Computed values

At the RPBE//rev-vdW-DF2 level, Si₃H₈* → SiH₃SiHSiH₃* + H* over Ni-terminated δ-Ni₂Si(100) (axes b < a < c) in the presence of 5.7 Cl per nm² (A = 1.05 nm²) (remark: not checked against measurements; an adsorbed state may be short-lived; it may split as it lands) shows a reaction energy (each species adsorbed separately) of 0.03 eV.
According to RPBE//r²SCAN+rVV10, the etch step *Ga + *AsH2 + HCl(g) → *Ga-Cl + AsH3(g) (HCl turning AsH2 into AsH3, with its Cl going to Ga; once the site has reacted with 2 HCl) on bare In0.5Ga0.5As(110) (1.46 nm² cell) (remark: not checked against measurements; other bonds change too; the alloy is an ordered stand-in) has a reaction energy (from the separated reactants to the separated products, at the best site found) of -1.14 eV.
At the optB88-vdW//rev-vdW-DF2 level, the reaction SiH2I2* → SiHI2* + H* on Si-terminated CoSi2(111) precovered with 0.7 iPr-dad per nm² (1.49 nm² cell, iPr-dad: 1,4-diisopropyl-1,4-diazabutadiene) (remark: not checked against measurements) shows a reaction energy (each species adsorbed separately) of -1.12 eV.
At the r²SCAN+rVV10 level, the etch step (*N)2(*NH)SiH + HCl(g) → (*N)2(*NH)SiCl + H2(g) (HCl replacing H) on β-Si3N4(0001) with 6.0 NH2 and 6.0 NH per nm² (1.50 nm² cell) (remark: not checked against measurements) shows a reaction energy (from the separated reactants to the separated products) of -1.05 eV, a reaction energy (from the separated reactants to the adsorbed products, before desorption) of -1.11 eV and a desorption energy of the gaseous product of 0.06 eV.
According to HSE06-D3(BJ)//r²SCAN+rVV10 with a ωB97M-V cluster correction, the reaction C3H7* → H* + C3H6(g) (β-hydride elimination; the group's β H atom goes to the Si atom that bore the alkyl) at the two atoms of one dimer (Si-C3H7 and Si-H) on otherwise saturated H/Si(001)-(2×1) surface (simulation cell of area 2.36 nm²) (remark: not checked against measurements) has a reaction energy (to the separated products) of 1.57 eV, a reaction energy (to the adsorbed products, before desorption) of 1.36 eV and a desorption energy of the gaseous product of 0.22 eV.
According to r²SCAN on r²SCAN+rVV10 geometries, the reaction Ta-N + HBr → Ta-Br + H-N of one molecule with one Ta-N bond in amorphous phase of Ta₃N₅ (one scissile bond of 1.9 Å selected for a low-lying transition state, with 6 N around the target Ta and 2 Ta around the leaving N, whose other bond is at 145° to it) (remark: the same calculation in r2SCAN+rVV10 missed its lab check on reaction energies; a learned potential made the glass; other bonds change too; the search is unsure in glasses with a metal; the molecule splits at another bond first; the attacked bond doesn't fully break) has a reaction energy (from the free gas and the empty glass, negative if favourable) of 0.42 eV.
According to RPBE//rev-vdW-DF2, the bond scission of adsorbed Al(CH₃)Cl₂ that gives AlCl₂* and CH₃* on the Al-terminated (101̄1) surface of Ni₂Al₃ (remark: this method puts whole depositions too far uphill) has a reaction energy (each species adsorbed separately) of 0.21 eV.
At the RPBE//rev-vdW-DF2 level, the reaction SiCl2F* → SiCl2* + F* on Si/Ti-terminated C54-TiSi2(131) (axes a < b < c) (remark: not checked against measurements) shows a reaction energy (each species adsorbed separately) of -0.85 eV.